Computed values

crystal & case & method & remark & oxygen-17 quadrupolar coupling C_Q [MHz] \\
\hline
amorphous InGaZnO$_{4}$ cooled from the melt at 3 K/ps & O atom (bonded to 2 Ga and 1 Zn; 2.75 Å from the defect) at an O vacancy holding two H (charge 0; as two H on metals; the missing O was bonded to 1 In, 1 Ga and 2 Zn; nearest metals Ga at 1.9 Å, Zn at 2.2 Å, In at 2.4 Å, Zn at 2.5 Å and Ga at 3.5 Å) & HSE06 on r²SCAN geometries & such values missed their lab check; a learned potential made the glass & 4.77 \\